## Sr3Fe2GaO9 (P-3m1, no. 164), neutral vacancy on the Fe sublattice, 45-atom cell, from the pure elements
r²SCAN+rVV10 results
formation energy: 8.2 eV

## SrCuAs (I41md, no. 109), neutral vacancy on the Cu sublattice, 54-atom cell, from the pure elements
vdW-DF2 results
remark: doubtful: it includes the strain energy of another functional's geometry
formation energy: 0.1 eV

## K2Se5 (C2/m, no. 12), neutral vacancy on the K sublattice, 28-atom cell, K-rich
HSE06 results
remark: doubtful: it includes the strain energy of another functional's geometry
formation energy: 3.0 eV

## Pb7S2Se2Te3 (C2/m, no. 12), neutral antisite Te on the Se sublattice, 42-atom cell, from the pure elements
PBEsol results
formation energy: 0.4 eV

## MgCoF5 (C2/c, no. 15), neutral vacancy on the Co sublattice, 28-atom cell, from the pure elements
r²SCAN+rVV10 results
remark: not the ground state
formation energy: 10.2 eV

## AuO (C2/c, no. 15), neutral vacancy on the Au sublattice (next to 2 O), 32-atom cell, O-rich
MACE-MPA-0 (machine-learned potential) results
formation energy: 0.5 eV

## Na2AgPbCl6 (R3, no. 146), neutral antisite Ag on the Na sublattice (site 2 of 2), 30-atom cell, from the pure elements
LDA results
remark: doubtful: it includes the strain energy of another functional's geometry
formation energy: 3.1 eV

## In3Ga2AlAs6 (Pm), neutral In vacancy (site 1 of 3), 24-atom cell, from the pure elements
PET-OMAD-S (machine-learned potential) results
formation energy: 2.9 eV

## ordered PdSe0.5S1.5 (Pc, no. 7), neutral vacancy on the Pd sublattice (site 2 of 2), 24-atom cell, from the pure elements
optB88-vdW results
formation energy: 1.4 eV

## Nb3Co8Al (P3m1, no. 156), neutral vacancy on the Nb sublattice (next to 1 Al, 12 Co and 3 Nb), 36-atom cell, from the pure elements
PBEsol results
formation energy: 3.1 eV

## BaTiNiP2 (I-4m2, no. 119), neutral antisite Ti on the Ni sublattice, 25-atom cell, from the pure elements
OFR2 results
remark: doubtful: it includes the strain energy of another functional's geometry
formation energy: 0.4 eV

## SnPtS3Te (P3m1), neutral Sn vacancy, 24-atom cell, from the pure elements
rev-vdW-DF2 results
formation energy: 1.0 eV

## ZnAl4GeN6 (Cm, no. 8), neutral antisite Zn on the Al sublattice (site 2 of 2), 36-atom cell, from the pure elements
r²SCAN+rVV10 results
remark: doubtful: it includes the strain energy of another functional's geometry
formation energy: 4.6 eV

## Sn2SSe (R3m), neutral Sn vacancy (next to 3 S), 28-atom cell, from the pure elements
rVV10 results
formation energy: 1.0 eV

## Mg6GaO8 (Fm-3m, no. 225), neutral vacancy on the O sublattice (5-fold site), 30-atom cell, from the pure elements
r2SCAN results
remark: doubtful
formation energy: 0.6 eV

## NaGaAs (C2/m, no. 12), neutral antisite Ga on the As sublattice, 36-atom cell, from the pure elements
PBEsol results
formation energy: 1.8 eV